| crystal | space group | system | functional | result |
|---|---|---|---|---|
| LiYPb | P6₃mc | no spin | r²SCAN | calculated band gap 0.0 eV |
| KIrS₂ | R3̄m | temperature: 300, mass of: K, mass: 85.5 | Boltzmann equation in r2SCAN, with K's mass set to 85.5 | share of the lattice thermal conductivity that is tunnelling between modes at 300 K by the Boltzmann equation in r2SCAN, with one element's mass changed 1 %; share of the heat-carrying phonons' scattering that is by four-phonon collisions at 300 K by the Boltzmann equation in r2SCAN, with one element's mass changed 21 %; free path beyond which half of the heat is carried at 300 K by the Boltzmann equation in r2SCAN, with one element's mass changed 32.8 nm |
| Cd3(BO3)2 | R-3c | start: r²SCAN | GW (G₀W₀@r2SCAN) | calculated band gap 3.9 eV |
| ZnIn₂SeS₂ | P3m1 | - | r2SCAN+rVV10 | net moment 0.0 μB/atom |